Crystal  Functional  Result
a Σ5(210) grain boundary in Co with P in hole 1  PET-OMATPES (a learned potential)  grain boundary segregation energy per defect -1.97 eV; E_GB -0.785 J/m²; excess volume V_ex 0.742 angstrom
Cu Σ5(210) GB with B_i (site 1) + H_i (site 3)  r²SCAN  grain boundary segregation energy per defect -0.795 eV; E_GB -0.775 J/m²; excess volume V_ex 0.689 angstrom; grain boundary specific resistivity 0.5391 fΩ m²
(11-21) ruthenium grain boundary decorated with S interstitials in voids 1 and 2 and S substitutions on both the dilated and compressed lattice sites  PET-MAD (a learned potential, grain ang: 16, relaxed ang: 11)  grain boundary segregation energy per defect -0.876 eV; E_GB -2.00 J/m²; excess volume V_ex 2.89 angstrom
Σ5(310) W GB with B_i at site 1  r²SCAN (relaxing)  grain boundary segregation energy per defect -4.56 eV; E_GB -2.19 J/m²; excess volume V_ex 0.448 angstrom; grain boundary specific resistivity 2.323 fΩ m²
Σ = 5 (210) molybdenum grain boundary with carbon segregated to the tight substitutional site  r²SCAN  grain boundary segregation energy per defect -2.48 eV; excess volume V_ex 0.494 angstrom
Σ17(334) grain boundary in W with Cl in hole 1 and Cl in hole 3 and its tight atom taken out  PET-MAD (a learned potential)  grain boundary segregation energy per defect -2.90 eV; E_GB -0.692 J/m²; excess volume V_ex 1.29 angstrom
a Σ27(115) grain boundary in Cu, second form, with S in hole 3  r²SCAN (on a learned potential's structure, coarse mesh)  grain boundary segregation energy per defect -0.422 eV; E_GB 0.412 J/m²
Σ3 (110) twist boundary in molybdenum with sulfur replacing the host atom at the compressed site  r²SCAN  grain boundary segregation energy per defect -0.934 eV; excess volume V_ex 0.697 angstrom; grain boundary specific resistivity 0.9547 fΩ m²
Ru (10-11) GB with interstitial O (site 1, 2× supercell)  PET-MAD (a learned potential)  grain boundary segregation energy per defect -0.893 eV; E_GB -0.144 J/m²; excess volume V_ex 0.304 angstrom
a Σ11(113) grain boundary in Cu with its roomy atom taken out and its tight atom taken out, in a 2-fold cell  PET-MAD (a learned potential)  grain boundary segregation energy per defect -1.16 eV; excess volume V_ex 0.142 angstrom
a Σ13(320) grain boundary in Cu with C in hole 2 and C for its roomy atom and S for its tight atom, in a 2-fold cell  PET-MAD (a learned potential)  grain boundary segregation energy per defect -0.477 eV; excess volume V_ex 0.887 angstrom
Σ3(112) tungsten boundary with one H atom inserted in cavity 1 and another in cavity 3  r²SCAN  grain boundary segregation energy per defect -0.477 eV; E_GB -0.402 J/m²; excess volume V_ex 0.352 angstrom; grain boundary specific resistivity 1.087 fΩ m²